Simulation summary

bare W(110), MoOCl4 adsorbed on a full inhibitor layer of ethanol (bound by EtOH → C2H5O* + ½ H2; 6.7 per nm²), less one molecule per cell,, 1.48 nm² cell, gas at 10 Pa by transition-state theory on r2SCAN+rVV10 (remark: not checked against measurements; the inhibitors move aside, over an unknown barrier; the reference layer relaxed to a lower form; with estimated vibrations) -> log₁₀ of the equilibrium fractional surface coverage of the undissociated molecule at 400 °C, reactions excluded 0.0
amorphous Al2O3 surface at a coverage of 7.2 OH per nm², surface O atom (bonded to H and Al, and to Ti of the adsorbate; 0.7 Å below the adsorbate-free surface's top heavy atom) beside intact adsorbed TiBr4, surface coverage 0.90 nm⁻² by PBEsol ΔSCF on r2SCAN+rVV10 geometries (remark: its lab check passed, but had no case like this; one small patch, and a learned potential made the glass; the surface is metastable, as it has a lower form; partly dissociated, with a bond stretched by over 18%; a bond of the surface opens) -> EB(O 1s) (adsorbate-free surface E_vac = 0, calibrated to one experimental line) 536.81 eV, O 1s chemical shift referenced to the substrate's own O 1s line 0.77 eV
amorphous phase of In-Ga-Zn-O with 1:1:4 cation stoichiometry, O atom (bonded to 1 In and 3 Zn; 3.90 Å from the defect) at interstitial H (charge -1; as a hydroxyl; nearest metals Zn at 2.4 Å, Zn at 2.5 Å, Ga at 2.5 Å, Ga at 2.8 Å and In at 3.2 Å) by HSE06 on r2SCAN geometries (remark: such values missed their lab check; a learned potential made the glass; it may ionize in a larger cell; metals trap two of the electrons, and in HSE06 such forms are almost never as stable as charge +1; includes a lasting rearrangement of the glass) -> ¹⁷O quadrupolar coupling constant C_Q -3.47 MHz
IrAl in Pm-3m, cubic, O interstitial defect (O_i), most stable position, O coordination: 2 Al + 2 Ir, O source: O2(g) by r2SCAN (remark: not checked against measurements; the real crystal is probably full of vacancies, unlike this ideal one) -> heat of solution without zero-point correction 1.07 eV, zero-point-corrected energy of solution ΔE_sol 1.12 eV